Computed values

HSE06 on r2SCAN geometries predicts that an O atom (bonded to 1 In, 1 Ga and 2 Zn; to 1 In, 1 Ga and 1 Zn without the defect; 3.34 Å from the defect) at an O vacancy (charge 0; the missing O was bonded to 2 In and 1 Ga; nearest metals In at 1.5 Å, Ga at 1.7 Å, In at 2.5 Å, Zn at 3.2 Å and In at 3.5 Å) in amorphous InGaZnO4 of low density (5.53 g/cm³) (remark: such values missed their lab check; a learned potential made the glass; the sign means little, as η is near 1) has a quadrupole coupling C_Q of ¹⁷O of 2.88 MHz.